Computed values

Tetrakis(dimethylamido)zirconium adsorbed on a full inhibitor layer of acetylacetone (enol) (bound by Hacac → C5H7O2* + ½ H2; 2.7 per nm²) on bare copper(111) (1.48 nm² surface unit cell) was studied in transition-state theory on optB88-vdW//r²SCAN+rVV10 (remark: not checked against measurements; with estimated vibrations), where its log10 of the rate constant for non-dissociative desorption in s⁻¹ at 150 °C equals 9.6, its log10 of the rate constant for non-dissociative desorption in s⁻¹ at 250 °C equals 11.4 and its log10 of the rate constant for non-dissociative desorption in s⁻¹ at 350 °C equals 12.6. Bis(ethylbenzene)molybdenum adsorbed on a full inhibitor layer of butylphosphonic acid (bound by BuPO3H2 → PC4H10O3* + ½ H2; 5.9 per nm²) on bare Mo(110) (1.54 nm² cell) was studied in transition-state theory on optB88-vdW//r²SCAN+rVV10 (remark: not checked against measurements; with estimated vibrations), where its log10 of the rate constant for non-dissociative desorption in s⁻¹ at 150 °C equals 11.5 and its log10 of the rate constant for non-dissociative desorption in s⁻¹ at 250 °C equals 12.8. Dicarbonyl(methylcyclopentadienyl)(nitrosyl)molybdenum adsorbed on a full inhibitor layer of aniline (bound by aniline + OH* → C6H6N* + H2O; 4.5 per nm²) on amorphous Al2O3 with 7.2 OH per 100 Å² of surface (1.11 nm² surface unit cell) was studied in transition-state theory on r²SCAN+rVV10 (remark: not checked against measurements; one patch of a glass that a learned potential made; the slab has a lower form; with estimated vibrations), where its log10 of the rate constant for non-dissociative desorption in s⁻¹ at 150 °C equals 12.2. MoO2Cl2 adsorbed on a full inhibitor layer of bis(dimethylamino)dimethylsilane (bound by SiMe2(NMe2)2 + H* → SiC4H12N* + C2H7N; 2.0 per nm²) on β-Si3N4(0001) with 6.0 OH and 6.0 NH per nm² (1.50 nm² cell) was studied in transition-state theory on HSE06-D3(BJ)//r²SCAN+rVV10 (remark: not checked against measurements; the slab has a lower form; with estimated vibrations), where its log10 of the rate constant for non-dissociative desorption in s⁻¹ at 250 °C equals 12.2. Within transition-state theory on optB88-vdW//r²SCAN+rVV10, tetrakis(dimethylamido)hafnium adsorbed on a full inhibitor layer of pyridine (bound by pyridine → C5H4N* + ½ H2; 4.5 per nm²) on clean TiN(100) (1.78 nm² surface unit cell) (remark: not checked against measurements; with estimated vibrations) is found to have a log10 of the rate constant for non-dissociative desorption in s⁻¹ at 150 °C of 10.2, a log10 of the rate constant for non-dissociative desorption in s⁻¹ at 250 °C of 11.9 and a log10 of the rate constant for non-dissociative desorption in s⁻¹ at 350 °C of 13.1. H2 adsorbed on a full inhibitor layer of hexamethyldisilazane (bound by SiMe3(NHSiMe3) + H* → SiC3H9* + SiC3H11N; 2.8 per nm²) on amorphous SiO2 with 4.1 OH per 100 Å² of surface (1.45 nm² surface unit cell) was studied in transition-state theory on optB88-vdW//r²SCAN+rVV10 (remark: r2SCAN+rVV10 missed its lab check on layers' densities and losses; one patch of a glass that a learned potential made; the slab has a lower form), where its log10 of the rate constant for non-dissociative desorption in s⁻¹ at 150 °C equals 11.7, its log10 of the rate constant for non-dissociative desorption in s⁻¹ at 250 °C equals 11.6, its log10 of the rate constant for non-dissociative desorption in s⁻¹ at 350 °C equals 11.6 and its log10 of the rate constant for non-dissociative desorption in s⁻¹ at 450 °C equals 11.5. Within transition-state theory on rev-vdW-DF2//r²SCAN+rVV10, H2 adsorbed on a full inhibitor layer of butylphosphonic acid (bound by BuPO3H2 + OH* → PC4H10O3* + H2O; 3.3 per nm²) on amorphous HfO2 with 6.7 OH per 100 Å² of surface (1.19 nm² surface unit cell) (remark: r2SCAN+rVV10 missed its lab check on layers' densities and losses; one patch of a glass that a learned potential made) is found to have a log10 of the rate constant for non-dissociative desorption in s⁻¹ at 150 °C of 11.9, a log10 of the rate constant for non-dissociative desorption in s⁻¹ at 250 °C of 11.8, a log10 of the rate constant for non-dissociative desorption in s⁻¹ at 350 °C of 11.6 and a log10 of the rate constant for non-dissociative desorption in s⁻¹ at 450 °C of 11.5. Within transition-state theory on rev-vdW-DF2//r²SCAN+rVV10, MoCl5 adsorbed on a full inhibitor layer of (dimethylamino)trimethylsilane (bound by SiMe3(NMe2) + H* → SiC3H9* + C2H7N; 3.4 per nm²), less one molecule per cell, on amorphous TiO2 with 4.1 OH per 100 Å² of surface (1.46 nm² surface unit cell) (remark: not checked against measurements; one patch of a glass that a learned potential made; with estimated vibrations) is found to have a log10 of the rate constant for non-dissociative desorption in s⁻¹ at 250 °C of 12.2. HfCl4 adsorbed on a full inhibitor layer of isopropanol (bound by iPrOH → C3H7O* + ½ H2; 4.0 per nm²), less one molecule per cell, on bare W(110) (1.48 nm² cell) was studied in transition-state theory on optB88-vdW//r²SCAN+rVV10 (remark: not checked against measurements; with estimated vibrations), where its log10 of the rate constant for non-dissociative desorption in s⁻¹ at 150 °C equals 12.3. MoO2Cl2 adsorbed on a full inhibitor layer of (dimethylamino)trimethylsilane (bound by SiMe3(NMe2) + H* → SiC3H9* + C2H7N; 2.7 per nm²), less one molecule per cell, on amorphous WO3 with 4.1 OH per nm² (a model of tungsten's native oxide) (1.46 nm² cell) was studied in transition-state theory on rev-vdW-DF2//r²SCAN+rVV10 (remark: not checked against measurements; one patch of a glass that a learned potential made; with estimated vibrations), where its log10 of the rate constant for non-dissociative desorption in s⁻¹ at 250 °C equals 12.4. Tetrakis(dimethylamido)hafnium adsorbed on a full inhibitor layer of 1,3-dimethylimidazol-2-ylidene (bound by IMe → C5H7N2* + ½ H2; 3.8 per nm²) on bare Ru(0001) (1.57 nm² cell) was studied in transition-state theory on r²SCAN+rVV10 (remark: not checked against measurements; with estimated vibrations), where its log10 of the rate constant for non-dissociative desorption in s⁻¹ at 150 °C equals 11.6. Within transition-state theory on optB88-vdW//r²SCAN+rVV10, HfCl4 adsorbed on a full inhibitor layer of butanethiol (bound by BuSH → C4H9S* + ½ H2; 6.1 per nm²), less one molecule per cell, on bare cobalt(0001) (1.47 nm² surface unit cell) (remark: not checked against measurements; with estimated vibrations) is found to have a log10 of the rate constant for non-dissociative desorption in s⁻¹ at 150 °C of 10.8, a log10 of the rate constant for non-dissociative desorption in s⁻¹ at 250 °C of 11.9 and a log10 of the rate constant for non-dissociative desorption in s⁻¹ at 350 °C of 12.6. Within transition-state theory on optB88-vdW//r²SCAN+rVV10, (tert-butyl)phosphine adsorbed on Cl/Si(100)-(2×1) at one Cl per dimer atom (1.18 nm² surface unit cell) (remark: not checked against measurements) is found to have a log10 of the rate constant for non-dissociative desorption in s⁻¹ at 150 °C of 12.5. Within transition-state theory on r²SCAN+rVV10, bis(ethylcyclopentadienyl)ruthenium adsorbed on a full inhibitor layer of bis(dimethylamino)dimethylsilane (bound by SiMe2(NMe2)2 + H* → SiC4H12N* + C2H7N; 3.1 per nm²) on amorphous Ta2O5 with 4.7 OH per 100 Å² of surface (1.27 nm² surface unit cell) (remark: not checked against measurements; one patch of a glass that a learned potential made; the slab has a lower form; with estimated vibrations) is found to have a log10 of the rate constant for non-dissociative desorption in s⁻¹ at 150 °C of 12.0. A full inhibitor layer of pyridine (bound by pyridine → pyridine*) on hydroxylated monoclinic ZrO2(-111) with 4.5 bridging OH nm⁻² (supercell area 1.33 nm², surface density 3.8 molecules per nm²) was studied in transition-state theory on rev-vdW-DF2//r²SCAN+rVV10 (remark: r2SCAN+rVV10 missed its lab check on layers' densities and losses; this layer may not form), where its log10 of the rate constant for non-dissociative desorption in s⁻¹ at 150 °C equals 7.8, its log10 of the rate constant for non-dissociative desorption in s⁻¹ at 250 °C equals 9.6, its log10 of the rate constant for non-dissociative desorption in s⁻¹ at 350 °C equals 10.8 and its log10 of the rate constant for non-dissociative desorption in s⁻¹ at 450 °C equals 11.6. Tricarbonyl(trimethylenemethane)ruthenium adsorbed on a full inhibitor layer of acetic acid (bound by AcOH + OH* → C2H3O2* + H2O; 5.7 per nm²) on wurtzite-structure (B4) CoO(0001) with 5.7 bridging OH per nm², standing in for the native oxide of cobalt (1.40 nm² surface unit cell) was studied in transition-state theory on optB88-vdW//r²SCAN+rVV10 (remark: not checked against measurements; this method nearly closes the oxide's gap; with estimated vibrations), where its log10 of the rate constant for non-dissociative desorption in s⁻¹ at 150 °C equals 12.2.